Calculated properties

Task: estimate the the mean of r2SCAN and BEEF-vdW result for oxygen on Rh(111), after 6 L of O2 at 450 K.
Answer: differential O adsorption energy at the final coverage -1.83 eV and E_ads,avg(O) -1.85 eV

Task: estimate the PET-MAD (a learned potential) result for O/Pt(111) after exposure to 300 L of O₂ at 600 K.
Answer: differential O adsorption energy at the final coverage -1.37 eV and E_ads,avg(O) -1.75 eV

Task: estimate the PET-MAD (a learned potential) result for O/Ru(0001) after exposure to 10 L of O₂ at 300 K.
Answer: differential O adsorption energy at the final coverage -2.48 eV and E_ads,avg(O) -3.19 eV

Q: What does PET-MAD (a learned potential) give for oxygen on a monolayer of Pt on Ru(0001), after 1000 L of O2 at 250 K?
A: The differential O adsorption energy at the final coverage is -0.785 eV and the E_ads,avg(O) is -1.13 eV.

Q: What does r2SCAN (VASP) give for O/Pd(1 ML)/Au(111) (3 L O₂ dosed at 350 K)?
A: The differential O adsorption energy at the final coverage is -1.59 eV and the E_ads,avg(O) is -1.55 eV.